{"compound": "H-elimination step cyclo[C(CHCH)CCHCHCH]* → cyclo[C(CHC)CCHCHCH]* + H* on an Rh(211) slab", "method": "harmonic transition-state theory on rev-vdW-DF2", "remark": "this method missed its lab check on barriers", "200 °C forward rate constant, log10(k/s⁻¹)": 7.8, "300 °C forward rate constant, log10(k/s⁻¹)": 8.8, "400 °C forward rate constant, log10(k/s⁻¹)": 9.5, "log10 k_b (s⁻¹ per site, unit coverages) at 300 °C": 7.2}
{"compound": "reaction Pt(CH3)2(cod)* → Pt(cyclo[CH2CH2CHCHCH2CHCHCH])(CH3)2* + H* on Si-terminated PtSi(011) (axes b < a < c)", "system": "cod: 1,5-cyclooctadiene", "method": "rev-vdW-DF2", "remark": "it probably has a faster way to split", "d_TS(C-H), breaking bond [Å]": 2.06, "imaginary frequency of the transition state (magnitude, rigid slab) [cm-1]": 111, "Q_ads^TS (Bader, net) [e]": -0.98, "E_ZPE(TS) − E_ZPE(IS) [eV]": -0.20}
{"compound": "reaction Si2H6* → 2 SiH3* on Si-terminated MnP-type RhSi(011) (axes b < a < c)", "method": "harmonic transition-state theory on RPBE//rev-vdW-DF2", "remark": "the barrier may be far too high, as the path may not begin at the reactant's lowest pose; only an estimate, as no saddle converged", "200 °C forward rate constant, log10(k/s⁻¹)": 8.5, "300 °C forward rate constant, log10(k/s⁻¹)": 9.6, "400 °C forward rate constant, log10(k/s⁻¹)": 10.3, "log10 k_b (s⁻¹ per site, unit coverages) at 300 °C": -2.1, "log10 of the reaction probability per gas-surface collision at 300 °C": -8.5}
{"compound": "TlCu2S2", "space_group": "I4/mmm", "system": "r2SCAN-relaxed structure", "method": "r²SCAN + spin-orbit coupling + Boltzmann transport with a constant relaxation time", "remark": "the same calculation in r2SCAN missed its lab check on Hall coefficients for a constant mean free path; so anisotropic that a polycrystal's value can lie far from the mean", "weak-field ordinary Hall coefficient at 295 K with the magnetic field along the a axis [×10⁻¹⁰ m³/C]": 2.39, "ordinary Hall resistivity per unit field ρ_H/B at 295 K for weak B along c (negative for electron-like conduction) [×10⁻¹⁰ m³/C]": 2.32, "295 K ordinary Hall coeff. (low field, avg. over directions, − for electrons, + for holes) [×10⁻¹⁰ m³/C]": 2.37}
{"compound": "Si(100)-2×1:Cl, with a single Cl on every dimer atom", "system": "SiCl4 adsorbed, at a gas pressure of 10 Pa, in a 1.18 nm² simulation cell", "method": "transition-state theory on rev-vdW-DF2//r²SCAN+rVV10", "remark": "not checked against measurements", "log10(θ) at adsorption-desorption equilibrium for the intact molecule, 250 °C, reactions ignored": -10.0}
{"compound": "beta-Si3N4", "space_group": "P63/m", "system": "Fe on Si's site, charge -1, spin 5/2, about Cs symmetry, nucleus: Si with 4 N at 1.68 to 1.74 Å, 3.07 Å from the atom with the most spin", "method": "r²SCAN on HSE06 geometries", "Voronoi spin population of the atom [electrons]": 0.015}
{"compound": "amorphous InGaZnO4 (a-InGaZnO4)", "system": "24 Ga atoms, pristine, quenched model 1", "method": "LAK on r²SCAN geometries", "remark": "such values missed their lab check; a learned potential made the glass", "mean absolute ⁷¹Ga NQCC (C_Q) over all Ga nuclei [MHz]": 15.8, "mean absolute ⁷¹Ga C_Q of the 19 GaO4 sites [MHz]": 15.0, "mean absolute ⁷¹Ga C_Q of the 5 GaO5 sites [MHz]": 18.8}
{"compound": "beta-molybdenum disilicide", "space_group": "P6_222", "system": "chromium interstitial", "method": "HSE06", "remark": "a lower state may be missing; a further charge may be stable; this method missed its lab check", "lowest stable charge state [e]": -2}
{"compound": "SiO2 in a low-density amorphous state", "system": "reaction Si-O + H2O → Si-OH + H-O of one molecule with one Si-O bond, breaking one 1.63 Å bond, chosen for its low saddle-point energy, between an attacked Si with 4 O ligands and a leaving O linking 2 Si at an angle of 125°", "method": "r²SCAN+rVV10", "remark": "this method missed its lab check on reaction energies; the glass is a bond-switching model", "product-state energy with the free molecule plus empty glass as the zero of energy (negative = more stable) [eV]": -0.32}
{"compound": "4H-silicon carbide", "system": "iron interstitial, spin-polarized, total moment 2 μB at charge state 0 and 1 μB at charge state -1", "method": "HISS", "remark": "such values missed their lab check", "vertical photoionization energy for electron emission from charge state -1 [eV]": 0.99, "vertical luminescence energy for valence-band hole capture, initial defect charge -1 [eV]": 2.69, "E_abs for hole photoemission to the valence band from q = 0 (vertical) [eV]": 3.65}
{"compound": "CCC adsorbed on Co/Si-terminated CoSi(100)", "method": "rev-vdW-DF2", "nearest-neighbour C_ads–Si_surf distance [Å]": 1.81, "nearest-neighbour C_ads–Co_surf distance [Å]": 1.97, "longest intra-adsorbate C-C bond length [Å]": 1.41}
{"compound": "Al3Zr", "space_group": "I4/mmm", "system": "interstitial O, D023 structure", "method": "r2SCAN", "remark": "not checked against measurements", "ΔE_f relative to the most stable O site (Al-rich limit set by E_f = 0 for a native defect) [eV]": 0.78, "ΔE_f relative to the most stable O site (Zr-rich limit set by E_f = 0 for a native defect) [eV]": 0.00, "E_f − E_f,min for O sites at mid-range chemical potentials [eV]": 0.00}